First-principles data

Within HSE06, a 2D sheet of PbSnO2 (remark: doubtful) is found to have an IP of 5.54 eV. Within PBEsol, MgZn2O3 [P3m1] (at 4 GPa) is found to have a cell parameter a of 3.202 angstrom, a unit-cell edge length c of 7.792 angstrom, a crystal density of 4.873 g/cm³, a ⟨dNN⟩ of 1.953 angstrom, a minimum distance from Mg to its nearest neighbors of 1.945 angstrom and a distance from Mg to its farthest first-shell neighbor of 1.957 angstrom. monoclinic Ge6SSe3Te2 [C2/m] (P = 4.5 GPa) was studied in PET-OMat-S (machine-learned potential), where its atomic volume equals 22.1 Å3/atom. monoclinic Sc5InN6 [C2/m] was studied in PET-MAD-S 1.6+D3(BJ) (machine-learned potential), where its K0 equals 199 GPa.